Computed values

With r2SCAN+rVV10, we obtain for the (20-1) surface of Sb3AsS4Br3Cl (space group P1) a γ_surf of 0.21 J m⁻².

With r²SCAN, we obtain for cubic AuPt₄La(110) (space group F4̄3m) a γ_surf of 1.48 J m⁻².

Calculations on the (20-21) surface of MnCoSb2 (space group P-3m1) with r²SCAN yield a γ_surf of 1.05 J m⁻².

With r²SCAN, we obtain for hexagonal Sn₃La₅C(101̄2) (space group P6₃/mcm) a γ_surf of 0.78 J m⁻².

Calculations on A15 IrNb₃(110) with r²SCAN yield a γ_surf of 2.92 J m⁻².

With r2SCAN+rVV10, we obtain for the (10-17) surface of YInO2 (space group R-3m) (remark: perhaps lowered by a distortion) a γ_surf of 0.30 J m⁻².

With r2SCAN+rVV10, we obtain for the (10-1) surface of NaLi3Cd2In4S10 (space group P21) a γ_surf of 0.55 J m⁻².

Calculations on tetragonal SiS₂(211) (space group I4̄2d) with r²SCAN yield a γ_surf of 0.11 J m⁻².

Calculations on orthorhombic SnS₂(120) (space group Pnma) with r2SCAN+rVV10 yield a γ_surf of 0.48 J m⁻².

Calculations on monoclinic TlCd₂O₅B(221) (space group C2/m) with r²SCAN (remark: may be polar) yield a γ_surf of 0.68 J m⁻².

With r²SCAN, we obtain for tetragonal Al₂La₃Ba₂O₉(001) (space group I4/mmm) a γ_surf of 0.29 J m⁻².

Calculations on the (10-12) surface of SmPt4B (space group P6/mmm) with r²SCAN yield a γ_surf of 1.63 J m⁻².